- α-cristobalite SiO2(101) surface with 4.9 single silanol groups per nm², band of the antisymmetric N-C stretch of CH3 bonded to N (mixed with the rock of CH3 bonded to N; 3 modes per cell) at the reacting site before the step O-Mo(NMe2)3* → O-MoH(NMe2)2* + MeN=CH2 (earlier: Mo(NMe2)4 binds at O-H and loses NMe2 as HNMe2), 1.6 nm² cell: r2SCAN+rVV10 (remark: not checked against measurements) infrared band strength per cell for out-of-plane polarisation 14 km/mol
- (0001) surface of β-Si3N4 bearing 6.0 NH2 and 6.0 NH per square nanometer, band of the wag of NH2 bonded to Hf and Si (the lower in wavenumber of 2 such; one mode per cell) at the reacting site before the step N-HfCl2(NH2)* + NH3 → N-HfCl(NH2)2* + HCl (earlier: HfCl4 binds at N-H and loses Cl as HCl, then NH3 replaces the grafted group's Cl with NH2, releasing HCl), 1.5 nm² cell: GGA-PBEsol (remark: not checked against measurements; rough, from few k-points) infrared intensity per cell, sum of the two in-plane polarizations 390 km/mol
- Si(100)-(2×1), with one H on each dimer atom, band of the skeletal bend at Mo bonded to three N and Si (mixed with the skeletal bend at C bonded to three C and N; the higher in wavenumber of 2 such; 2 modes per cell) at the reacting site after the step Si-H* + Mo(NtBu)2(NMe2)2 → Si-Mo(NtBu)2(NMe2)* + HNMe2, 1.2 nm² cell: r2SCAN+rVV10 (remark: not checked against measurements; the product may have lower forms) infrared band strength per cell for out-of-plane polarisation 0.4 km/mol
- pristine Ir(111), band of the skeletal bend at CH bonded to two C and Ru (mixed with the bend of CH bonded to two C and Ir; skeletal bend at Ru bonded to five C and three Ir; the higher in wavenumber of 2 such; 2 modes per cell) at the reacting site after the step RuCp2 → Ru(C5H5)* + C5H5*, 1.0 nm² cell: GGA-PBEsol (remark: not checked against measurements; the product may have lower forms) infrared band strength per cell for out-of-plane polarisation 6.6 km/mol
- pristine Ru(0001), band of the C-C stretch of CH bonded to two C, Pt and Ru (mixed with the bend of CH bonded to two C, Pt and Ru; C-C stretch of C bonded to three C and Pt; the higher in wavenumber of 2 such; one mode per cell) at the reacting site after the step Pt(MeCp)Me3 → C9H15Pt* + H* (Pt(MeCp)Me3 dissociates at a C-H bond of the ring's methyl), 1.0 nm² cell: r2SCAN+rVV10 (remark: not checked against measurements; the product may have lower forms) infrared band strength per cell for out-of-plane polarisation 0.5 km/mol
- OH-terminated amorphous InGaZnO4 (6.9 OH nm⁻²), band of the bend of OH bonded to two Zn (the lower in wavenumber of 2 such; one mode per cell) at the reacting site before the step O-H* + Si(OEt)4 → O-Si(OEt)3* + EtOH, 1.2 nm² cell: rev-vdW-DF2 (remark: not checked against measurements; one small patch, and a learned potential made the glass; less sure, as it couples to atoms that were held) infrared band strength per cell for out-of-plane polarisation 13 km/mol
- pristine Rh(111), band of the bend of OH bonded to three Rh (mixed with the antisymmetric Rh-O stretch of OH bonded to three Rh; 2 modes per cell) at the reacting site after the step H2O → OH* + H* (H2O dissociates at a bond to H), 1.0 nm² cell: r2SCAN+rVV10 (remark: not checked against measurements; the product may have lower forms) infrared band strength per cell for out-of-plane polarisation 0.0 km/mol
- pristine Mo(110), band of the rock of CH3 bonded to Mo and Si (mixed with the rock of CH3 bonded to Si; the highest in wavenumber of 3 such; one mode per cell) at the reacting site after the step SiMe3(NMe2) → SiMe3* + NMe2*, 1.1 nm² cell: GGA-PBEsol (remark: not checked against measurements; the product may have lower forms) infrared band strength per cell for out-of-plane polarisation 20 km/mol